| crystal | space group | case | method | remark | net magnetic moment [μB per atom] |
|---|---|---|---|---|---|
| In2 Pu1 | Cmmm | under biaxial strain of +2.25% in the (100) plane, other dimensions fixed | PBEsol+SOC | not the ground state | 0.00 |
| Al1 Mn1 S1 Sb1 | R3m | - | GGA-PBEsol | not the ground state | 1.24 |